Simulation summary

DFT-PBEsol run on AlGa2N3 [#8] finished: a = 16.40 Å, b-axis length = 3.158 Å, c = 5.126 Å, mass density = 5.215 g/cm^3, average nearest-neighbor distance = 1.915 Å, cell angle beta (conventional cell) = 90.03 °
DFT-PBE run on SrCaCu2Sb2 [P-3m1], -1% uniaxial strain along [0001] finished: a = 4.519 Å, c = 8.472 Å, mass density = 5.523 g/cm^3, average nearest-neighbor distance = 2.853 Å, min. Ca–1NN distance = 3.255 Å, longest center-to-vertex distance in the Ca coordination polyhedron = 3.301 Å
DFT-PBEsol run on alpha-AlF3 [R-3c], +1% biaxial strain in the (0001) plane finished: a = 5.029 Å, c = 12.49 Å, mass density = 3.058 g/cm^3, average nearest-neighbor distance = 1.811 Å, min. Al–1NN distance = 1.811 Å, longest center-to-vertex distance in the Al coordination polyhedron = 1.811 Å; vs observed: unstrained AlF3 (R-3c): density = 3.2 g/cm³; unstrained AlF3 (VF3 type, R-3c): a = 4.925, c = 12.448 Å
DFT-r2SCAN run on GeNi2SiTi2 [#11], (010)-plane biaxial strain: -0.5% finished: a = 6.153 Å, b-axis length = 3.697 Å, c = 7.008 Å, mass density = 6.539 g/cm^3, average nearest-neighbor distance = 2.404 Å, min. Ni–1NN distance = 2.285 Å
DFT-PBE run on AlGaInP3 [#156], uniaxial [1-100] strain of -0.75% finished: a = 3.978 Å, c = 9.822 Å, mass density = 3.737 g/cm^3, average nearest-neighbor distance = 2.405 Å, min. P–1NN distance = 2.373 Å, longest center-to-vertex distance in the P coordination polyhedron = 2.576 Å
DFT-PBEsol run on CuPd3 [#65], (001)-plane biaxial strain: -1.6% finished: a = 5.281 Å, b-axis length = 7.542 Å, c = 2.753 Å, mass density = 11.59 g/cm^3, average nearest-neighbor distance = 2.641 Å, min. Cu–1NN distance = 2.641 Å
PBE+D3(BJ) run on Sn4S5Se3 [Cm], Cm order with 33% unlike pairs finished: a = 24.44 Å, b-axis length = 3.734 Å, c = 6.458 Å, mass density = 5.095 g/cm^3, average nearest-neighbor distance = 2.623 Å, cell angle beta (conventional cell) = 105.3 °
DFT-PBEsol run on Ag2Ge2O3 [R-3m], at 3 GPa finished: a = 5.519 Å, c = 10.95 Å, mass density = 7.054 g/cm^3, average nearest-neighbor distance = 2.068 Å, min. Ag–1NN distance = 2.422 Å, longest center-to-vertex distance in the Ag coordination polyhedron = 2.760 Å